Simulation summary

## Rb2KCuF6 (space group No. 87)
r²SCAN results
avg. Bader charge (Rb): 0.91 e
avg. Bader charge (K): 0.89 e
avg. Bader charge (Cu): 1.75 e
avg. Bader charge (F): -0.74 e